Calculated properties

[r2SCAN meta-GGA] Hf2MoCo [P4/mmm]: density of states at the Fermi energy including spin-orbit interaction = 0.77 per eV per atom
[r2SCAN meta-GGA] YbKO2 [P6_3/mmc, #194]: bulk elastic modulus = 92 GPa
[r2SCAN meta-GGA] RuSc2Ge2 [P4/mbm, #127]: cell volume per atom = 17.2 Å³/atom
[r²SCAN+rVV10] TlAtCl4 [Fddd, #70]: formation energy relative to the convex hull = 0.0 meV/atom, mass density = 4.73 g cm⁻³, energy of formation including the spin-orbit interaction = -0.775 eV atom⁻¹
[r2SCAN meta-GGA] Mg3MnTa3N8 [R-3m]: manganese 3d occupation number per atom = 5.1, EF-referenced center of mass of the occupied Mn 3d partial DOS = -4.41 eV, tantalum 5d occupation number per atom = 2.8, EF-referenced center of mass of the occupied Ta 5d partial DOS = -5.43 eV, nitrogen 2p occupation number per atom = 4.4, EF-referenced center of mass of the occupied N 2p partial DOS = -4.59 eV
[r²SCAN with spin–orbit coupling] RePa3Cs2O12 [R-3m, #166]: valence-band spin splitting Δv = 0.00 meV, valence-band spin-splitting coefficient α = 0.00 eV Å, energy separation of the spin-split conduction bands = 0.00 meV, conduction-band spin-splitting constant α = 0.00 eV Å
[r²SCAN+U] FeGe2O4 [P4_122, #91]: average atomic basin volume of iron from Bader analysis = 10.7 Å³, average atomic basin volume of germanium from Bader analysis = 11.4 Å³, average atomic basin volume of oxygen from Bader analysis = 12.4 Å³
[r2SCAN meta-GGA] Sc5Si2Bi2 [Cmce, #64]: cell volume per atom = 22.3 Å³/atom
[r²SCAN+rVV10 shifted to the HSE06 gap] K2HgNpCl6 [R3]: refractive index extrapolated to infinite wavelength = 1.71, high-frequency dielectric constant = 2.93, refractive index n (λ = 589 nm) = 1.77, birefringence in the long-wavelength limit = 0.012, optical birefringence at 589 nm = 0.020, direct optical absorption onset E_onset at 1 μm⁻¹ = 2.59 eV
[r²SCAN shifted to the HSE06 gap with spin–orbit coupling] Na4CdU3N8 [R-3m]: refractive index extrapolated to infinite wavelength = 2.57, high-frequency dielectric constant = 6.62, refractive index n (λ = 589 nm) = 2.90, birefringence in the long-wavelength limit = 0.555, optical birefringence at 589 nm = 0.821, direct optical absorption onset E_onset at 1 μm⁻¹ = 2.17 eV
[r2SCAN meta-GGA] ilmenite SnCdO3: bulk elastic modulus = 152 GPa; vs measured: SnCdO3 (phase not stated): bulk modulus 185 GPa
[r²SCAN+rVV10 shifted to the HSE06 gap] Ag2GeF8 [C2/m]: calculated offset of the absorption onset above the band gap = 0.19 eV, direct optical absorption onset E_onset at 10 μm⁻¹ = 2.74 eV, 589 nm absorption coefficient due to k-conserving transitions = 0.00 per μm, theoretical maximum power conversion efficiency of a 0.5 μm thick solar cell from direct absorption = 8.2 %